First-principles data

Within DFT-r2SCAN, Ag₆Ga₂Al₃ (R3̄m) is found to have a second-order elastic constant C11 of 127 GPa, a second-order elastic constant C12 of 93.3 GPa, a second-order elastic constant C13 of 63.0 GPa, a second-order elastic constant C33 of 177 GPa, a second-order elastic constant C44 of 21.0 GPa and a second-order elastic constant C14 of 7.4 GPa.
PtGeTe (Pca21) was studied in DFT-r2SCAN, where its avg. Bader vol. (Pt) equals 21.6 Å^3, its avg. Bader vol. (Ge) equals 16.1 Å^3 and its avg. Bader vol. (Te) equals 24.9 Å^3.
Within DFT-r2SCAN, Sc₅Ge₃ (I4/mcm) is found to have an ω_p of 1.92 eV, a root-mean-square Fermi velocity of 2.03 ×10⁵ m/s, a product of resistivity and mean free path of 31.4 ×10⁻¹⁶ Ω m², a min. plasma freq. of 1.69 eV, a Drude plasma energy (maximum over directions) of 2.02 eV and a figure of merit ρλ along the optimal transport axis of 28.5 ×10⁻¹⁶ Ω m².
Within DFT-r2SCAN, Sc₂Cu (Pnma) is found to have an average partial charge on scandium by Bader partitioning of 1.32 e and an average partial charge on copper by Bader partitioning of -2.64 e.
Hf2Pt9Au (P4/mmm) was studied in DFT-r2SCAN, where its ω_p equals 4.29 eV, its root-mean-square Fermi velocity equals 4.19 ×10⁵ m/s, its product of resistivity and mean free path equals 12.6 ×10⁻¹⁶ Ω m², its min. plasma freq. equals 3.34 eV, its Drude plasma energy (maximum over directions) equals 4.70 eV and its figure of merit ρλ along the optimal transport axis equals 10.9 ×10⁻¹⁶ Ω m².
Within DFT-r2SCAN, V3Cr3B8 (Pmm2) is found to have an E_form of -0.7 eV per atom.
Mg₆AuIn₂ (P6̄2m) was studied in DFT-r2SCAN, where its V_zz at the In nucleus equals 14.1 ×10²¹ V/m², its η_Q(In) equals 0.00, its size of the In NMR quadrupolar coupling C_Q equals 264 MHz and its max. NQR freq. (In) equals 44.0 MHz.
B2 RuSi was studied in DFT-r2SCAN, where its interband ε_2 at 0.5 eV equals 17, its interband ε_2 at 0.75 eV equals 10, its interband ε_2 at 1 eV equals 7.4, its interband ε_2 at 1.25 eV equals 6.7, its interband ε_2 at 1.5 eV equals 8.5 and its interband ε_2 at 2 eV equals 11.